crystal	space group	system	method	remark	result
orthorhombic ordered W0.5Mo0.5	Cmmm	(010)-oriented surface, 4.5 Å film	r2SCAN	-	average DOS within approximately ±0.2 eV of the Fermi level 0.855 states/eV per atom
monoclinic MoCrSi2	P21	(001)-oriented surface, 14.1 Å film	RPBE	doubtful	average DOS within approximately ±0.2 eV of the Fermi level 0.833 states/eV per atom
cubic Li	Fm-3m	-	WC	-	average DOS within approximately ±0.2 eV of the Fermi level 0.496 states/eV per atom; avg. Fermi velocity v_F 7.994 10⁵ m/s
Au	Fm-3m	(001) surface, 8.2 Å film	PBEsol	-	average DOS within approximately ±0.2 eV of the Fermi level 0.282 states/eV per atom
6R-TaS2	-	nanosheet, 3 layers	PBE	-	average DOS within approximately ±0.2 eV of the Fermi level 0.503 states/eV per atom
VPt3Se8	P-3m1	sheet, 1 layer	LDA	-	average DOS within approximately ±0.2 eV of the Fermi level 0.311 states/eV per atom; DOS spin polarization near E_F 79.69 %; largest local magnetic moment (spin contribution) 1.306 Bohr magnetons
BaSi2	-	thin (11-20)-oriented layer, about 10 Å thick, with Sr for the outermost Ba	LDA	-	average DOS within approximately ±0.2 eV of the Fermi level 0.344 states/eV per atom
monoclinic InAl5	C2/m	(010)-oriented surface, 4.5 Å film	LDA	doubtful	average DOS within approximately ±0.2 eV of the Fermi level 0.472 states/eV per atom
rhombohedral Ti2Te2P	R-3m	-	LDA	-	average DOS within approximately ±0.2 eV of the Fermi level 0.463 states/eV per atom
β-MoB	-	(001)-oriented surface, 7.7 Å film	PBEsol	-	average DOS within approximately ±0.2 eV of the Fermi level 0.681 states/eV per atom
orthorhombic VNbS4	Cmmm	(010)-oriented surface, 4.1 Å film	PBE	-	average DOS within approximately ±0.2 eV of the Fermi level 1.275 states/eV per atom
C49 TiSi2	-	(001)-oriented surface, 7.2 Å film	LDA	-	average DOS within approximately ±0.2 eV of the Fermi level 0.461 states/eV per atom
tetragonal HfNi2Si2	I4/mmm	(100)-oriented surface, 3.7 Å film	r2SCAN	-	average DOS within approximately ±0.2 eV of the Fermi level 0.499 states/eV per atom
tetragonal Hf3TiC2N2	P4mm	(110)-oriented surface, 4.5 Å film	PBE	-	average DOS within approximately ±0.2 eV of the Fermi level 0.345 states/eV per atom
tetragonal CuO	P42/mmc	(101)-oriented surface, 7.6 Å film	r2SCAN	-	average DOS within approximately ±0.2 eV of the Fermi level 0.674 states/eV per atom
trigonal VTeSe	P3m1	-	LDA	-	average DOS within approximately ±0.2 eV of the Fermi level 0.932 states/eV per atom; avg. Fermi velocity v_F 2.644 10⁵ m/s; largest local magnetic moment (spin contribution) 0.001 Bohr magnetons; DOS spin polarization near E_F -0.40 %
PtNi2	Immm	(100) surface, 4.0 Å film	PBE	doubtful	average DOS within approximately ±0.2 eV of the Fermi level 1.754 states/eV per atom
orthorhombic PtPdSi2	Pmn21	(100)-oriented surface, 7.1 Å film	PBEsol	-	average DOS within approximately ±0.2 eV of the Fermi level 0.380 states/eV per atom
B20 NiSi	-	(001)-oriented surface, 4.5 Å film	PBE	-	average DOS within approximately ±0.2 eV of the Fermi level 0.414 states/eV per atom
bcc Ta	-	(110)-oriented surface, 21.1 Å film	PBEsol	-	average DOS within approximately ±0.2 eV of the Fermi level 1.331 states/eV per atom
NiS	-	thin (001)-oriented layer, about 14 Å thick, with Te for the outermost S	PBE	-	average DOS within approximately ±0.2 eV of the Fermi level 0.718 states/eV per atom
rock-salt HfN	-	-	r2SCAN	-	average DOS within approximately ±0.2 eV of the Fermi level 0.300 states/eV per atom; avg. Fermi velocity v_F 11.06 10⁵ m/s
ThSb	-	(001) film, about 13 Å thick, with Sn for the outermost Sb	r²SCAN+rVV10	-	average DOS within approximately ±0.2 eV of the Fermi level 0.621 states/eV per atom
TiSi	Cmmm	(100) surface, 5.4 Å film	PBEsol	-	average DOS within approximately ±0.2 eV of the Fermi level 0.886 states/eV per atom
orthorhombic Ni2Ge	Pnma	(010)-oriented surface, 3.8 Å film	LDA	-	average DOS within approximately ±0.2 eV of the Fermi level 1.100 states/eV per atom
Nb	-	(110)-oriented surface, 14.0 Å film	PBEsol	-	average DOS within approximately ±0.2 eV of the Fermi level 1.431 states/eV per atom
monoclinic ZrSe3	P21/m	nanosheet, 2 layers	rev-vdW-DF2	doubtful	average DOS within approximately ±0.2 eV of the Fermi level 0.103 states/eV per atom
TiNiAl4	Amm2	(010) surface, 3.9 Å film	rSCAN	-	average DOS within approximately ±0.2 eV of the Fermi level 0.566 states/eV per atom
FeB-type ZrSi	-	-	PBEsol	-	average DOS within approximately ±0.2 eV of the Fermi level 0.270 states/eV per atom
monoclinic V2TaMoC4	C2/m	(010)-oriented surface, 7.5 Å film	vdW-DF-cx	-	average DOS within approximately ±0.2 eV of the Fermi level 0.584 states/eV per atom
Sc2Pb	-	thin (10-10)-oriented layer, about 9 Å thick	PBE	-	average DOS within approximately ±0.2 eV of the Fermi level 1.639 states/eV per atom
orthorhombic AuCu	Pmmn	(100)-oriented surface, 7.0 Å film	PBE	-	average DOS within approximately ±0.2 eV of the Fermi level 0.281 states/eV per atom